## amorphous InGaZnO4 (cooled at 3 K/ps), Zn atom (bonded to 5 O at 1.97 to 2.28 Å), defect-free, quenched sample 3
LAK on r2SCAN geometries results
remark: such values missed their lab check; a learned potential made the glass
⁶⁷Zn NMR quadrupolar coupling parameter C_Q: 18.4 MHz